First-principles data

Bi(H3SiO4)(OH)(H2O)5⁺ (aq), distorted pentagonal bipyramidal, singlet, ligand bound by 1 O, protonated at O ×3; ligand, in any protonation state: silicate | B3LYP-D4/C-PCM with no outer waters | r(Bi–O_lig): 2.202 Å | Bi–O(hydroxide) bond distance: 2.147 Å | shortest Bi–Ow bond distance: 2.505 Å | length of the longest bismuth–water bond: 2.878 Å